First-principles data

At the r2SCAN+rVV10 level, La₃SbSe₂ (I4/mmm) (element: F) shows a mean binding energy of F in the voids of 5.18 eV per atom, a swelling on filling with F of 6.3 %, a F atoms taken up per formula unit of 2, an energy above rivals once filled with F of 117 meV per atom and a mean binding energy of the F that fills it of 5.18 eV.

At the r2SCAN+rVV10 level, AcScSb (I4/mmm) (element: F) shows a mean binding energy of F in the voids of 6.05 eV per atom, a swelling on filling with F of 4.3 %, a F atoms taken up per formula unit of 1, an energy above rivals once filled with F of 27 meV per atom and a mean binding energy of the F that fills it of 6.05 eV.